monticellite (MgCaSiO4) [#62] was studied in r2SCAN, where its Fröhlich α (electrons) equals 2.17, its electron-polaron binding energy Eb equals 162 meV, its electron polaron effective mass equals 0.72 m_0, its valence-band Fröhlich constant equals 7.30 and its mean polar LO phonon energy equals 73 meV.
TlSbO3 [#163] was studied in r2SCAN+rVV10 and r2SCAN, where its Fröhlich α (electrons) equals 3.66, its electron-polaron binding energy Eb equals 158 meV, its electron polaron effective mass equals 4.2 m_0, its valence-band Fröhlich constant equals 2.53, its hole polaron stabilization energy equals 107 meV and its polaron mass for holes equals 1.3 m_0.
Within r2SCAN, RbZnPO4 [P21] is found to have a Fröhlich α (electrons) of 3.68, an electron-polaron binding energy Eb of 149 meV, an electron polaron effective mass of 1.1 m_0, a valence-band Fröhlich constant of 14.2 and a mean polar LO phonon energy of 38 meV.
PtSnS4 [P2/m] was studied in r2SCAN+rVV10 and r2SCAN, where its Fröhlich α (electrons) equals 0.511, its electron-polaron binding energy Eb equals 14 meV, its electron polaron effective mass equals 0.61 m_0, its valence-band Fröhlich constant equals 0.861, its hole polaron stabilization energy equals 25 meV and its polaron mass for holes equals 1.2 m_0.
NdPO4 [P21/c] was studied in r2SCAN, where its Fröhlich α (electrons) equals 3.99, its electron-polaron binding energy Eb equals 244 meV, its electron polaron effective mass equals 4.0 m_0, its valence-band Fröhlich constant equals 6.57 and its mean polar LO phonon energy equals 58 meV.
K2CaC2O6 [#166] was studied in r2SCAN, where its Fröhlich α (electrons) equals 4.06, its electron-polaron binding energy Eb equals 215 meV, its electron polaron effective mass equals 2.1 m_0, its valence-band Fröhlich constant equals 7.57 and its mean polar LO phonon energy equals 51 meV.
CaSrGe2N4 [#82] was studied in r2SCAN, where its Fröhlich α (electrons) equals 1.05, its electron-polaron binding energy Eb equals 65 meV, its electron polaron effective mass equals 0.38 m_0, its valence-band Fröhlich constant equals 2.06, its hole polaron stabilization energy equals 133 meV and its polaron mass for holes equals 2.0 m_0.
CaB2C2 [#140] was studied in r2SCAN, where its Fröhlich α (electrons) equals 0.339, its electron-polaron binding energy Eb equals 26 meV, its electron polaron effective mass equals 0.66 m_0, its valence-band Fröhlich constant equals 0.340, its hole polaron stabilization energy equals 26 meV and its polaron mass for holes equals 0.56 m_0.
strontium copper indium sulfide (SrCuInS3) [#11] was studied in r2SCAN, where its Fröhlich α (electrons) equals 1.03, its electron-polaron binding energy Eb equals 33 meV, its electron polaron effective mass equals 0.32 m_0, its valence-band Fröhlich constant equals 3.24, its hole polaron stabilization energy equals 107 meV and its mean polar LO phonon energy equals 31 meV.
Ba2La2O5 [Pnma] was studied in r2SCAN, where its Fröhlich α (electrons) equals 2.77, its electron-polaron binding energy Eb equals 148 meV, its electron polaron effective mass equals 1.0 m_0 and its mean polar LO phonon energy equals 51 meV.
Within r2SCAN+rVV10 and r2SCAN, strontium aluminum antimonide (Sr3AlSb3) [#64] is found to have a Fröhlich α (electrons) of 0.850, an electron-polaron binding energy Eb of 17 meV, an electron polaron effective mass of 0.52 m_0, a valence-band Fröhlich constant of 0.961, a hole polaron stabilization energy of 19 meV and a polaron mass for holes of 0.60 m_0.
Within r2SCAN+rVV10 and r2SCAN, Zr2Se3S [#31] is found to have a Fröhlich α (electrons) of 1.62, an electron-polaron binding energy Eb of 46 meV, an electron polaron effective mass of 1.1 m_0, a valence-band Fröhlich constant of 1.02, a hole polaron stabilization energy of 30 meV and a polaron mass for holes of 0.43 m_0.